Q: What does r²SCAN give for TaBeGa(121) surface (space group Imma)?
A: The work function is 4.36 eV.

Task: estimate the r²SCAN result for the (001) surface of SrPdAl6 (space group P4/mmm).
Answer: work function 3.01 eV

Q: What does r²SCAN give for Fe5Ir(010) surface (space group Cmmm)?
A: The work function is 3.59 eV.

Task: estimate the r²SCAN+rVV10 result for CrB-type ScSi(101) surface.
Answer: work function 4.11 eV

Q: What does r²SCAN give for the (3-2-12) surface of Ca4Mg3 (space group R-3)?
A: The work function is 3.17 eV.

Q: What does r²SCAN give for Zr5Ga2C3(01-12) surface (space group R-3m)?
A: The work function is 3.36 eV.

Task: estimate the r²SCAN result for the (010) surface of TaNbMo (space group Fmm2).
Answer: work function 4.73 eV

Task: estimate the r²SCAN result for AcHf2N3(105) surface (space group Immm).
Answer: work function 2.46 eV

Q: What does r²SCAN+rVV10 give for Sc5Ga3(100) surface (space group I4/mcm)?
A: The work function is 3.47 eV.

Q: What does r²SCAN give for Y2ThCo(021) surface (space group Pnma)?
A: The work function is 3.27 eV.

Q: What does r²SCAN give for Hf4BN2(023) surface (space group Cmcm)?
A: The work function is 3.81 eV.

Q: What does r²SCAN give for LaMg3Rh(011) surface (space group P21/m)?
A: The work function is 2.98 eV.